DFT results

PBEsol + defect scattering theory predicts that a complex of N at an interstitial site and a Zr monovacancy in Al$_{3}$Zr (I4/mmm) (D0₂₃ structure) (remark: not checked against measurements; another form has nearly the same energy) has a Tr(Δρ$_{0}$)/(3c) (c → 0) of 44.8 μΩ cm per at.%.

LAK + defect scattering theory gives the defect formed when H substituted on the Al site rearranges in CuAl (C2/m) (initial position: Al(4i), nearest Cu at 2.50 Å, β = 125°) (remark: not checked against measurements; a host atom left its site as it relaxed) a Tr(Δρ$_{0}$)/(3c) (c → 0) of 7.29 μΩ cm per at.%.

PBEsol + defect scattering theory gives the defect formed when C substituted on the Al site rearranges in Al$_{5}$Mo (R-3c) (initially on the 12c Al site) (remark: not checked against measurements; a host atom left its site as it relaxed; another form has nearly the same energy) a Tr(Δρ$_{0}$)/(3c) (c → 0) of 52.8 μΩ cm per at.%.

RPBE + defect scattering theory predicts that off-center Cl on Lu's site in LuSi (Cmcm) (remark: not checked against measurements; another form may be the real one) has a Tr(Δρ$_{0}$)/(3c) (c → 0) of 69.1 μΩ cm per at.%.

LAK + defect scattering theory gives the rearranged defect that began as C on Al's site in Al3Ir (P63/mmc) (begun on the 4f Al site) (remark: not checked against measurements; the lattice has imaginary phonons in one or more functionals; may not be converged with the cell's size; a host atom left its site as it relaxed; may depend on the cell's size; another form has nearly the same energy) a Tr(Δρ$_{0}$)/(3c) (c → 0) of 122 μΩ cm per at.%.

LAK + defect scattering theory gives interstitial C next to a vacancy of Ni in Ni3Si (Pm-3m) (remark: not checked against measurements; may not be converged with the cell's size) a dilute-limit defect resistivity per at.% of 48.1 μΩ cm per at.%.

LAK + defect scattering theory gives a complex of Cl at an interstitial site and a Ti monovacancy in Ti$_{5}$Si$_{3}$ (P6$_{3}$/mcm) (Ti vacancy at the 6g site) (remark: not checked against measurements; only the initial slope, as a whole at.% may add far less) a Tr(Δρ$_{0}$)/(3c) (c → 0) of 80.4 μΩ cm per at.%.

RPBE + defect scattering theory predicts that interstitial F next to a vacancy of Sc in Al3Sc (Pm-3m) (remark: not checked against measurements) has a dilute-limit defect resistivity per at.% of 21.6 μΩ cm per at.%.

RPBE + defect scattering theory predicts that a complex of N at an interstitial site and a lattice vacancy in Ru (P6$_{3}$/mmc) has a Tr(Δρ$_{0}$)/(3c) (c → 0) of 9.75 μΩ cm per at.%.

PBEsol + defect scattering theory predicts that O at a vacancy of Pt near Pt on Al's site in Pt$_{2}$Al$_{3}$ (P-3m1) (one Al(2d) atom replaced) (remark: not checked against measurements) has a Tr(Δρ$_{0}$)/(3c) (c → 0) of 37.5 μΩ cm per at.%.